Relaxed structures from a DFT study of Zr on Si's site at the 90° Shockley partial in Si (Fd-3m)

They can include metastable forms and reference structures, such as a clean host or a free molecule. Learned potentials proposed many of the starting structures, and made any amorphous part.

The defect in the dipole's cell (Si575Zr, charge -1, net moment 1 μB), relaxed in r2SCAN:
576
Lattice="18.8433 -18.9121 -0.0004 21.0148 18.9121 -0.0003 0 0 15.3992" pbc="T T T"
Si 16.532 -15.37 0.048
Si 16.443 -13.009 0.023
Si 23.083 -12.993 0.042
Si 18.659 -12.215 0.027
Si 25.255 -12.157 0.041
Si 11.921 -9.874 0.016
Si 25.222 -9.824 0.001
Si 7.474 -6.665 0.039
Si 9.704 -5.795 0.038
Si 35.332 2.726 0.034
Si 30.706 3.325 0.01
Si 30.701 5.753 0.025
Si 32.932 6.634 0.021
Si 26.251 9.051 0.006
Si 28.493 9.848 0.021
Si 21.755 12.204 0.02
Si 17.339 12.993 0.017
Si 23.971 12.99 0.035
Si 21.012 -16.155 0.078
Si 9.696 -3.377 0.061
Si 5.072 -2.753 0.09
Si 31.724 -2.735 0.056
Si 37.922 -0.396 0.115
Si 2.501 0.4 0.149
Si 35.639 0.364 0.09
Si 8.649 2.899 0.128
Si 4.343 3.566 0.09
Si 17.254 15.335 0.051
Si 23.877 15.351 0.067
Si 19.424 16.161 0.056
Si 4.752 -0.396 0.235
Si 31 -0.47 0.536
Si 9.097 0.62 0.525
Si 11.361 0.631 1.428
Si 28.899 -0.642 1.656
Si 15.735 -0.396 1.715
Si 13.143 -3.477 1.827
Si 15.441 -2.743 1.834
Si 22.368 -0.388 1.841
Si 17.994 0.397 1.799
Si 24.611 0.406 1.839
Si 18.277 2.747 1.837
Si 11.775 2.914 1.789
Si 13.988 3.602 1.814
Si 13.088 -13.029 1.948
Si 15.313 -12.218 1.944
Si 21.937 -9.853 1.924
Si 15.288 -9.847 1.918
Si 28.518 -9.791 1.88
Si 17.518 -9.061 1.916
Si 10.81 -9.037 1.942
Si 24.13 -9.049 1.922
Si 30.731 -6.775 1.879
Si 17.549 -6.697 1.883
Si 24.142 -6.71 1.893
Si 13.079 -5.86 1.876
Si 19.78 -5.905 1.886
Si 26.343 -5.947 1.879
Si 32.897 -5.927 1.914
Si 26.39 -3.619 1.863
Si 32.846 -3.582 1.937
Si 19.884 -3.545 1.859
Si 28.595 -2.94 1.85
Si 22.117 -2.741 1.867
Si 24.954 2.749 1.875
Si 20.515 3.546 1.863
Si 27.255 3.486 1.883
Si 14.05 5.941 1.854
Si 20.627 5.906 1.884
Si 27.329 5.862 1.91
Si 29.592 6.619 1.938
Si 16.251 6.721 1.863
Si 22.862 6.694 1.901
Si 9.685 6.805 1.869
Si 29.605 9.023 1.946
Si 16.269 9.07 1.884
Si 22.896 9.057 1.921
Si 11.901 9.82 1.878
Si 18.476 9.848 1.909
Si 25.129 9.839 1.935
Si 18.441 12.198 1.935
Si 20.639 12.998 1.945
Si 17.694 -16.149 1.976
Si 19.89 -15.354 1.991
Si 19.783 -13 1.956
Si 21.979 -12.205 1.959
Si 10.823 -6.63 1.95
Si 6.319 -5.892 1.969
Si 6.248 -3.519 2.004
Si 34.996 -2.752 1.97
Si 8.468 -2.652 2.02
Si 39.044 0.407 2.012
Si 31.947 2.663 1.978
Si 5.442 2.768 2.026
Si 34.177 3.511 1.962
Si 7.569 3.663 2.039
Si 7.508 5.995 1.972
Si 25.107 12.21 1.958
Si 20.541 15.354 1.973
Si 22.739 16.146 1.994
Si 1.431 -0.403 2.057
Si 34.6 -0.409 2.065
Si 5.817 0.42 2.187
Si 32.302 0.32 2.265
Si 8.093 -0.313 2.381
Si 12.369 -0.305 3.426
Si 28.024 0.312 3.648
Si 14.658 0.408 3.61
Si 12.021 -2.648 3.742
Si 19.076 -0.398 3.737
Si 25.735 -0.398 3.724
Si 14.991 2.753 3.732
Si 10.772 3.763 3.74
Si 18.637 -9.842 3.845
Si 14.166 -9.051 3.839
Si 20.85 -9.049 3.845
Si 27.419 -9.047 3.81
Si 14.193 -6.67 3.807
Si 20.877 -6.691 3.815
Si 27.419 -6.728 3.804
Si 29.638 -6.048 3.801
Si 16.446 -5.903 3.803
Si 23.091 -5.888 3.816
Si 29.645 -3.745 3.781
Si 16.544 -3.54 3.767
Si 23.192 -3.532 3.794
Si 18.803 -2.75 3.78
Si 25.413 -2.744 3.785
Si 21.335 0.403 3.778
Si 28.395 2.661 3.794
Si 21.605 2.755 3.789
Si 17.211 3.548 3.76
Si 23.869 3.538 3.809
Si 17.315 5.908 3.788
Si 23.969 5.902 3.826
Si 10.778 6.069 3.782
Si 19.534 6.697 3.809
Si 26.226 6.665 3.842
Si 12.995 6.752 3.783
Si 12.996 9.074 3.805
Si 19.568 9.054 3.832
Si 21.784 9.847 3.846
Si 15.19 9.857 3.814
Si 15.158 12.194 3.832
Si 21.01 -16.154 3.925
Si 16.567 -15.347 3.898
Si 16.461 -12.988 3.872
Si 23.083 -12.993 3.891
Si 18.674 -12.202 3.876
Si 25.254 -12.157 3.891
Si 11.928 -9.854 3.866
Si 25.222 -9.824 3.85
Si 7.473 -6.661 3.889
Si 9.703 -5.794 3.887
Si 9.694 -3.377 3.911
Si 31.781 -2.874 3.9
Si 5.072 -2.751 3.939
Si 37.996 -0.392 3.935
Si 35.758 0.412 3.923
Si 35.374 2.764 3.89
Si 30.733 3.393 3.876
Si 4.342 3.567 3.939
Si 30.715 5.802 3.874
Si 32.952 6.66 3.872
Si 26.254 9.047 3.86
Si 28.492 9.853 3.871
Si 21.753 12.207 3.869
Si 17.343 13 3.858
Si 23.97 12.993 3.884
Si 17.251 15.35 3.887
Si 23.877 15.353 3.915
Si 19.43 16.158 3.9
Si 2.499 0.402 3.994
Si 8.647 2.9 3.977
Si 4.751 -0.394 4.083
Si 31.352 -0.597 4.256
Si 9.092 0.621 4.375
Si 11.356 0.632 5.278
Si 29.174 -0.598 5.459
Si 15.734 -0.395 5.561
Si 17.992 0.4 5.641
Si 11.773 2.914 5.639
Si 28.517 -9.792 5.732
Si 30.729 -6.768 5.739
Si 17.557 -6.688 5.733
Si 24.166 -6.687 5.743
Si 13.081 -5.856 5.727
Si 19.789 -5.897 5.736
Si 26.373 -5.912 5.727
Si 26.445 -3.572 5.71
Si 13.143 -3.475 5.677
Si 19.897 -3.538 5.708
Si 28.666 -2.878 5.695
Si 15.441 -2.741 5.683
Si 22.135 -2.736 5.717
Si 22.45 -0.39 5.695
Si 24.74 0.384 5.704
Si 24.988 2.738 5.728
Si 18.276 2.751 5.685
Si 20.515 3.547 5.709
Si 27.295 3.457 5.745
Si 13.985 3.604 5.663
Si 14.048 5.944 5.703
Si 20.626 5.905 5.731
Si 16.252 6.717 5.716
Si 22.86 6.696 5.748
Si 9.684 6.804 5.72
Si 16.273 9.063 5.74
Si 11.898 9.826 5.733
Si 17.706 -16.14 5.831
Si 19.901 -15.348 5.844
Si 13.109 -13 5.8
Si 19.791 -12.991 5.808
Si 15.332 -12.2 5.795
Si 21.987 -12.196 5.81
Si 15.298 -9.832 5.769
Si 21.948 -9.841 5.774
Si 17.528 -9.051 5.766
Si 10.814 -9.029 5.795
Si 24.143 -9.032 5.772
Si 10.824 -6.625 5.801
Si 32.919 -5.98 5.774
Si 6.317 -5.889 5.819
Si 32.867 -3.655 5.802
Si 35.004 -2.765 5.816
Si 31.997 2.698 5.805
Si 34.213 3.546 5.813
Si 27.345 5.845 5.764
Si 7.507 5.995 5.823
Si 29.598 6.634 5.793
Si 29.607 9.035 5.797
Si 22.895 9.059 5.769
Si 25.128 9.842 5.783
Si 18.475 9.853 5.757
Si 18.441 12.205 5.781
Si 25.106 12.213 5.807
Si 20.64 13 5.796
Si 20.544 15.355 5.823
Si 22.741 16.149 5.843
Si 6.247 -3.517 5.854
Si 8.467 -2.652 5.87
Si 1.438 -0.4 5.909
Si 34.776 -0.4 5.876
Si 32.564 0.388 5.916
Si 39.055 0.413 5.867
Si 5.439 2.768 5.876
Si 7.567 3.663 5.889
Si 5.814 0.421 6.037
Si 8.091 -0.313 6.231
Si 12.366 -0.304 7.275
Si 14.657 0.408 7.456
Si 16.546 -3.538 7.614
Si 23.212 -3.524 7.64
Si 18.805 -2.749 7.625
Si 25.443 -2.736 7.639
Si 12.02 -2.647 7.593
Si 19.079 -0.397 7.569
Si 25.894 -0.407 7.61
Si 28.313 0.273 7.574
Si 21.339 0.404 7.597
Si 14.99 2.753 7.58
Si 21.608 2.756 7.63
Si 17.21 3.549 7.609
Si 23.873 3.538 7.646
Si 10.771 3.762 7.59
Si 17.315 5.909 7.641
Si 10.777 6.068 7.633
Si 12.994 6.751 7.633
Si 16.466 -12.983 7.726
Si 23.085 -12.989 7.742
Si 18.679 -12.198 7.728
Si 25.257 -12.152 7.742
Si 11.934 -9.846 7.718
Si 18.64 -9.838 7.696
Si 25.227 -9.817 7.701
Si 14.171 -9.046 7.691
Si 20.854 -9.045 7.695
Si 27.423 -9.034 7.66
Si 7.471 -6.658 7.739
Si 14.195 -6.667 7.657
Si 20.885 -6.686 7.664
Si 27.426 -6.711 7.657
Si 29.642 -6.006 7.659
Si 16.448 -5.901 7.652
Si 23.1 -5.882 7.665
Si 9.703 -5.793 7.739
Si 29.647 -3.689 7.661
Si 31.806 -2.863 7.726
Si 28.455 2.652 7.668
Si 30.768 3.406 7.719
Si 30.733 5.812 7.716
Si 23.969 5.903 7.668
Si 19.534 6.697 7.656
Si 26.226 6.666 7.683
Si 32.964 6.671 7.726
Si 26.254 9.049 7.704
Si 12.996 9.072 7.656
Si 19.568 9.054 7.679
Si 15.194 9.845 7.675
Si 21.784 9.847 7.695
Si 28.491 9.857 7.722
Si 15.167 12.177 7.702
Si 21.754 12.207 7.719
Si 17.347 12.996 7.71
Si 23.97 12.994 7.734
Si 17.259 15.347 7.736
Si 21.012 -16.152 7.78
Si 16.573 -15.343 7.753
Si 9.693 -3.376 7.761
Si 5.072 -2.751 7.79
Si 31.616 -0.541 7.777
Si 38.02 -0.388 7.801
Si 2.5 0.403 7.849
Si 35.792 0.42 7.805
Si 35.38 2.77 7.751
Si 8.646 2.899 7.828
Si 4.344 3.569 7.791
Si 23.878 15.354 7.765
Si 19.436 16.159 7.752
Si 4.751 -0.394 7.935
Si 9.09 0.62 8.227
Si 11.355 0.631 9.129
Si 15.735 -0.395 9.404
Si 13.143 -3.476 9.526
Si 15.441 -2.742 9.53
Si 22.43 -0.388 9.513
Si 17.993 0.398 9.478
Si 24.709 0.389 9.504
Si 18.277 2.749 9.531
Si 11.773 2.913 9.489
Si 13.986 3.602 9.513
Si 15.329 -12.203 9.648
Si 15.297 -9.835 9.62
Si 21.941 -9.849 9.625
Si 28.518 -9.787 9.581
Si 17.526 -9.053 9.616
Si 10.812 -9.033 9.647
Si 24.135 -9.043 9.623
Si 30.727 -6.761 9.588
Si 17.556 -6.69 9.582
Si 24.149 -6.703 9.597
Si 32.911 -5.96 9.625
Si 13.079 -5.858 9.577
Si 19.788 -5.899 9.583
Si 26.351 -5.937 9.584
Si 26.401 -3.607 9.577
Si 19.896 -3.539 9.552
Si 28.609 -2.934 9.606
Si 22.134 -2.736 9.558
Si 24.98 2.739 9.565
Si 20.516 3.548 9.552
Si 27.283 3.463 9.581
Si 27.341 5.847 9.601
Si 14.049 5.941 9.552
Si 20.626 5.907 9.579
Si 29.596 6.627 9.636
Si 16.251 6.718 9.573
Si 22.861 6.695 9.593
Si 9.685 6.807 9.569
Si 29.606 9.03 9.642
Si 16.272 9.065 9.604
Si 22.896 9.058 9.617
Si 11.898 9.831 9.579
Si 18.477 9.847 9.606
Si 25.129 9.84 9.631
Si 18.445 12.196 9.63
Si 20.641 12.998 9.648
Si 17.7 -16.144 9.69
Si 19.895 -15.351 9.698
Si 13.107 -13.006 9.656
Si 19.787 -12.996 9.661
Si 21.982 -12.201 9.662
Si 10.824 -6.628 9.652
Si 6.317 -5.891 9.671
Si 32.871 -3.628 9.653
Si 6.246 -3.518 9.706
Si 35.014 -2.767 9.665
Si 8.466 -2.652 9.722
Si 29.007 -0.643 9.687
Si 34.754 -0.409 9.725
Si 32.544 0.399 9.652
Si 39.063 0.412 9.736
Si 31.989 2.708 9.653
Si 5.44 2.768 9.728
Si 34.211 3.54 9.676
Si 7.567 3.664 9.74
Si 7.508 5.996 9.673
Si 25.106 12.212 9.657
Si 20.547 15.354 9.675
Si 22.743 16.148 9.695
Si 1.442 -0.401 9.767
Si 5.81 0.42 9.892
Si 8.088 -0.313 10.084
Si 30.973 -0.557 11.047
Si 12.371 -0.305 11.123
Si 14.663 0.407 11.304
Si 12.021 -2.648 11.442
Si 19.069 -0.4 11.408
Si 21.322 0.404 11.429
Si 14.993 2.752 11.429
Si 10.773 3.764 11.44
Si 18.631 -9.85 11.547
Si 14.161 -9.059 11.541
Si 20.844 -9.055 11.546
Si 27.417 -9.045 11.512
Si 14.19 -6.676 11.506
Si 20.87 -6.697 11.515
Si 27.414 -6.726 11.51
Si 29.633 -6.045 11.52
Si 16.443 -5.907 11.501
Si 23.082 -5.895 11.517
Si 29.632 -3.742 11.538
Si 16.542 -3.543 11.461
Si 23.177 -3.54 11.496
Si 18.802 -2.753 11.47
Si 25.392 -2.754 11.5
Si 31.737 -2.783 11.511
Si 25.649 -0.404 11.487
Si 27.899 0.293 11.529
Si 28.366 2.637 11.517
Si 21.602 2.755 11.475
Si 17.214 3.545 11.458
Si 23.866 3.538 11.488
Si 17.318 5.904 11.492
Si 23.969 5.902 11.514
Si 10.778 6.07 11.482
Si 19.536 6.697 11.506
Si 26.226 6.663 11.529
Si 12.996 6.751 11.481
Si 12.996 9.073 11.502
Si 19.568 9.055 11.532
Si 21.785 9.847 11.545
Si 15.186 9.868 11.531
Si 21.009 -16.155 11.632
Si 16.549 -15.362 11.61
Si 16.453 -13.001 11.58
Si 23.082 -12.994 11.593
Si 18.666 -12.21 11.581
Si 25.254 -12.158 11.593
Si 11.923 -9.867 11.569
Si 25.221 -9.825 11.552
Si 7.473 -6.665 11.59
Si 9.703 -5.795 11.588
Si 9.694 -3.377 11.611
Si 5.071 -2.752 11.642
Si 37.985 -0.392 11.649
Si 35.355 2.734 11.616
Si 30.714 3.357 11.579
Si 4.341 3.566 11.642
Si 30.704 5.773 11.557
Si 32.938 6.643 11.577
Si 26.254 9.046 11.552
Si 28.493 9.847 11.572
Si 15.149 12.212 11.563
Si 21.754 12.207 11.571
Si 17.346 12.986 11.554
Si 23.97 12.993 11.585
Si 17.268 15.326 11.578
Si 23.875 15.354 11.618
Si 19.436 16.159 11.602
Si 2.492 0.399 11.712
Si 35.738 0.379 11.687
Si 8.648 2.899 11.677
Si 4.747 -0.395 11.792
Si 9.095 0.621 12.075
Si 11.361 0.632 12.977
Si 15.738 -0.396 13.255
Si 17.998 0.396 13.33
Si 11.775 2.914 13.338
Si 28.518 -9.793 13.431
Si 30.725 -6.784 13.44
Si 17.542 -6.706 13.432
Si 24.15 -6.7 13.445
Si 13.079 -5.86 13.426
Si 19.772 -5.911 13.434
Si 26.352 -5.926 13.433
Si 19.875 -3.55 13.405
Si 26.415 -3.591 13.423
Si 13.144 -3.478 13.376
Si 28.611 -2.852 13.431
Si 15.442 -2.743 13.38
Si 22.104 -2.745 13.413
Si 29.066 -0.546 13.396
Si 22.334 -0.39 13.381
Si 24.562 0.406 13.385
Si 18.279 2.746 13.381
Si 24.946 2.745 13.423
Si 20.516 3.546 13.402
Si 27.253 3.475 13.44
Si 13.989 3.602 13.362
Si 14.05 5.941 13.401
Si 20.628 5.905 13.429
Si 16.253 6.717 13.419
Si 22.862 6.693 13.442
Si 9.685 6.804 13.419
Si 16.271 9.066 13.446
Si 11.902 9.814 13.431
Si 17.694 -16.152 13.538
Si 19.89 -15.356 13.547
Si 13.062 -13.079 13.501
Si 19.783 -13.001 13.51
Si 15.29 -12.243 13.495
Si 21.979 -12.204 13.511
Si 15.277 -9.866 13.469
Si 21.939 -9.85 13.475
Si 17.508 -9.072 13.466
Si 10.809 -9.039 13.495
Si 24.133 -9.042 13.473
Si 10.823 -6.632 13.501
Si 6.319 -5.893 13.519
Si 32.866 -5.883 13.466
Si 32.836 -3.505 13.495
Si 35.045 -2.792 13.509
Zr 31.849 -0.266 13.471
Si 31.871 2.515 13.493
Si 34.103 3.443 13.513
Si 27.329 5.853 13.459
Si 7.508 5.993 13.522
Si 29.594 6.605 13.491
Si 29.606 9.014 13.495
Si 22.897 9.057 13.467
Si 25.129 9.839 13.48
Si 18.475 9.853 13.459
Si 18.44 12.205 13.486
Si 25.107 12.211 13.505
Si 20.639 12.999 13.499
Si 20.54 15.355 13.529
Si 22.737 16.147 13.548
Si 6.248 -3.52 13.554
Si 8.468 -2.652 13.571
Si 34.618 -0.493 13.557
Si 1.415 -0.405 13.624
Si 39.018 0.399 13.596
Si 5.442 2.767 13.576
Si 7.569 3.662 13.589
Si 5.818 0.42 13.739
Si 8.094 -0.313 13.932
Si 12.375 -0.304 14.974
Si 27.849 0.295 15.222
Si 14.668 0.407 15.157
Si 29.637 -3.732 15.332
Si 16.538 -3.545 15.315
Si 23.168 -3.545 15.341
Si 18.796 -2.755 15.328
Si 25.381 -2.759 15.338
Si 12.023 -2.648 15.291
Si 19.05 -0.401 15.278
Si 25.611 -0.407 15.294
Si 21.293 0.408 15.313
Si 14.994 2.752 15.28
Si 21.593 2.757 15.334
Si 17.216 3.543 15.309
Si 23.854 3.546 15.349
Si 10.773 3.763 15.289
Si 17.319 5.902 15.339
Si 10.779 6.068 15.332
Si 12.998 6.746 15.332
Si 18.626 -9.855 15.394
Si 14.157 -9.063 15.389
Si 20.839 -9.059 15.394
Si 27.418 -9.045 15.359
Si 14.188 -6.68 15.356
Si 20.865 -6.701 15.364
Si 27.416 -6.725 15.354
Si 29.634 -6.037 15.354
Si 16.44 -5.91 15.352
Si 23.076 -5.9 15.365
Si 28.35 2.63 15.366
Si 23.964 5.908 15.371
Si 19.537 6.695 15.357
Si 26.22 6.673 15.384
Si 12.999 9.066 15.354
Si 19.569 9.053 15.381
Si 21.786 9.844 15.395
Si 15.182 9.877 15.363
Si 15.141 12.225 15.38
